Compound	Space group	System	Functional	HSE06 mean hole effective mass m_h* [m₀]
As2Se3	R-3m	carriers: holes	HSE06 with spin-orbit coupling where it matters, averaged at 300 K, over all directions	0.36
HgZn2Te2I2	P-4m2	carriers: both	HSE06 with spin-orbit coupling where it matters, averaged at 300 K	0.57
LaN	R3m	-	HSE06 with spin-orbit coupling where it matters, averaged at 300 K	0.72
SrPb2SeS2	Immm	carriers: holes	HSE06 with spin-orbit coupling where it matters, averaged at 300 K, over all directions	0.31
LiSbO2	C2/c	-	HSE06 with spin-orbit coupling where it matters, averaged at 300 K, over all directions	2.39
GeSi2As3	Cmc21	carriers: holes	HSE06 with spin-orbit coupling where it matters, averaged at 300 K, over all directions	0.26
ordered Ba0.8Sr0.2SnO3	P4/mmm	-	HSE06 with spin-orbit coupling where it matters, averaged at 300 K, over all directions	2.48
HgBeTe2	Pna21	carriers: both	HSE06 with spin-orbit coupling where it matters, averaged at 300 K	0.43
Be2Si2C3	I-4m2	-	HSE06 with spin-orbit coupling where it matters, averaged at 300 K, over all directions	0.52
tetragonal PbO	-	-	HSE06 with spin-orbit coupling where it matters, averaged at 300 K	1.68